Calculated properties

crystal & case & method & remark & log10[uptake rate on Ru(0001) / uptake rate on TiO2] at 150 °C \\
\hline
bare Ru(0001) as against amorphous TiO2 with 4.1 × 10¹⁴ OH/cm² & initial uptake of (ethylcyclopentadienyl)(pyrrolyl)ruthenium with no inhibitor, at 10 Pa precursor & transition-state theory on rev-vdW-DF2//r2SCAN+rVV10 (no better than guessing on published processes) & this method missed its lab check on sticking probabilities; first steps on ideal surfaces, not a film's selectivity; one patch of a glass that a learned potential made; this approach missed its lab check on selectivity; uptake on Ru(0001) may be too high & 0.3 \\